{"formula": "Y₅Si₃/Si(111) contact", "xc": "r2SCAN with HSE06 band edges", "n-type Schottky barrier height [eV]": 0.328, "p-type Schottky barrier height [eV]": 0.791}
{"formula": "tetragonal Ba₂OTe(001)/tetragonal CuBSe₂(110) heterojunction", "xc": "r2SCAN+rVV10 with HSE06 band edges", "E_v(film) - E_v(substrate) [eV]": 0.640, "E_c(film) - E_c(substrate) [eV]": 0.711}
{"formula": "rhombohedral RbLaO₂(10-14) with a cubic Ir(100) overlayer", "xc": "r2SCAN+rVV10 with HSE06 band edges", "remark": "this method failed a lab check: a barrier's change between two metals on one substrate", "n-type Schottky barrier height [eV]": 2.18, "p-type Schottky barrier height [eV]": 2.57}
{"formula": "cubic Al(111)/tetragonal CdAs₂(110) junction", "xc": "r2SCAN+rVV10", "shortest distance across the interface [Å]": 2.64, "dipole potential step across the interface [eV]": 0.253}
{"formula": "vertical GeI₂/PtSSe heterostructure of monolayers", "xc": "r2SCAN+rVV10", "interface binding energy [meV Å⁻²]": 12.1, "interfacial distance [Å]": 3.65, "interlayer dipole step [eV]": -0.0965}
{"formula": "cubic Rh₂P(110)/cubic LaMg(110) junction", "xc": "r2SCAN+rVV10", "interfacial work of separation [J/m^2]": 3.65, "shortest distance across the interface [Å]": 2.79, "work function difference (film minus the substrate) [eV]": 1.49}
{"formula": "orthorhombic PbZrO₃(001)/cubic ZrOS(100) heterojunction", "xc": "r2SCAN+rVV10 with HSE06 band edges", "E_v(film) - E_v(substrate) [eV]": -0.912, "E_c(film) - E_c(substrate) [eV]": -0.861}
{"formula": "P4/nmm WO3(001) on I41/amd In2S3(001)", "xc": "r2SCAN+rVV10", "interfacial work of separation [J/m^2]": 0.331, "shortest distance across the interface [Å]": 2.27, "dipole potential step across the interface [eV]": 0.243}
{"formula": "trigonal Ag₂F(10-10)/tetragonal CuInS₂(101) junction", "xc": "r2SCAN+rVV10", "shortest distance across the interface [Å]": 2.05, "dipole potential step across the interface [eV]": -0.435}
{"formula": "TlIn₂GaSe₄ (thallium indium gallium selenide)", "sg": "I222", "xc": "r2SCAN", "volumetric mass density [g/cm3]": 6.18, "formation energy ΔE_cp relative to the most competing phases [meV per atom]": 63, "cohesive energy [eV/atom]": 3.10}
{"formula": "Pm-3m TbMg(110) on F-43m AlP(110)", "xc": "r2SCAN+rVV10", "remark": "this method failed a lab check: work of separation", "interfacial work of separation [J/m^2]": 2.31}
{"formula": "tetragonal FeGa₃(001) with a hexagonal ZrTe(10-10) overlayer", "xc": "r2SCAN+rVV10 with HSE06 band edges", "remark": "this method failed a lab check: a barrier's change between two metals on one substrate", "n-type Schottky barrier height [eV]": 0.428, "p-type Schottky barrier height [eV]": 0.493}
{"formula": "rhombohedral NaInSe₂(01-12)/rhombohedral Al₂O₃(0001) heterojunction", "xc": "r2SCAN+rVV10 with HSE06 band edges", "E_v(film) - E_v(substrate) [eV]": 1.51, "E_c(film) - E_c(substrate) [eV]": -4.91}
{"formula": "PtO2 on PbI2", "xc": "HSE06 with r2SCAN's spin-orbit shift", "theoretical band gap E_g of the bottom layer [eV]": 2.54, "theoretical band gap E_g of the top layer [eV]": 3.43}
{"formula": "orthorhombic Sr₃Sn₂O₇(100)/cubic Ge(110) heterojunction, lattice match 2", "xc": "r2SCAN+rVV10 with HSE06 band edges", "E_v(film) - E_v(substrate) [eV]": -3.45, "E_c(film) - E_c(substrate) [eV]": 0.00689}
{"formula": "monolayer PtS2 on Cu(100)", "xc": "r2SCAN+rVV10 with HSE06 band edges", "remark": "this method failed a lab check: a barrier's change between two contacts, against spectra", "n-type Schottky barrier height [eV]": 1.02, "p-type Schottky barrier height [eV]": 1.63}